Simulation summary

WC gives L12 CrPd3 (remark: not the ground state) a magnetic moment of 0.66 μB/atom.